DFT results

- CaPd₆Bi intermetallic (No. 123), zirconium on the calcium site, 1 in 4: vdW-DF (remark: doubtful: it includes the strain energy of another functional's geometry) energy of substitution -0.87 eV
- V3SiC (Cmcm), P substituting for C, 1 in 6: r2SCAN+D3(BJ)-ATM energy of substitution 1.75 eV
- Mg₃Cd₂ZnS₆ (magnesium cadmium zinc sulfide) (No. 156), aluminum on the zinc site, 1 in 4: GGA-PBEsol energy of substitution 0.58 eV
- AuAgF₆ (gold silver fluoride) (No. 149), copper on the silver site, 1 in 6: AM05 (remark: doubtful: it includes the strain energy of another functional's geometry) energy of substitution -0.61 eV
- Mg₂NiGa₈ intermetallic (No. 65), aluminum on the gallium site (site 2 of 3), 1 in 24: PET-OMAD-S (machine-learned potential) energy of substitution 0.09 eV
- 1T-niobium disulfide (No. 164), platinum on the niobium site, 1 in 9: r2SCAN meta-GGA (remark: doubtful: it includes the strain energy of another functional's geometry) energy of substitution 2.89 eV
- V5S4 (I4/m), Li substituting for V (7-fold site), 1 in 15: GGA-PBEsol energy of substitution 0.31 eV
- Ta₃Mo₃CN₃ (No. 99), tungsten on the molybdenum site (next to 2 N), 1 in 12: GGA-PBEsol energy of substitution 0.26 eV
- cubic zinc sulfide, bismuth on the sulfur site, 1 in 16: SCAN (remark: doubtful: it includes the strain energy of another functional's geometry) energy of substitution 4.21 eV
- KGa₃ intermetallic (No. 22), lead on the gallium site (6-fold site), 1 in 18: r2SCAN meta-GGA energy of substitution 0.99 eV
- ScTl₂BiS₄ (scandium thallium bismuth sulfide) (No. 10), germanium on the bismuth site, 1 in 4: r2SCAN+SOC energy of substitution 0.67 eV
- Ba₂CdSe₂F₂ (No. 115), oxygen on the fluorine site (site 1 of 2), 1 in 8: HSE06 hybrid DFT (remark: doubtful: it includes the strain energy of another functional's geometry) energy of substitution 3.98 eV
- cubic antiperovskite Sr₃NBi, arsenic on the nitrogen site, 1 in 7: HSE06 hybrid DFT (remark: doubtful: it includes the strain energy of another functional's geometry) energy of substitution -0.08 eV
- IrIn3 (P42/mnm), Ge substituting for In (8-fold site), 1 in 24: r2SCAN meta-GGA energy of substitution 0.93 eV
- Sr₂CoReO₆ (strontium cobalt rhenium oxide) (No. 14), nitrogen on the oxygen site (site 1 of 3), 1 in 24: r2SCAN+rVV10 (remark: not the ground state; doubtful: it includes the strain energy of another functional's geometry) energy of substitution 2.63 eV
- Mg₂SnSiN₄ (No. 121), aluminum on the silicon site, 1 in 5: GGA-PBEsol energy of substitution 1.85 eV